Simulation summary

TiTc2Sb (titanium technetium antimonide) (Fm-3m), (1 1 0)-oriented surface by r2SCAN+rVV10 -> surface energy 2.42 J m⁻²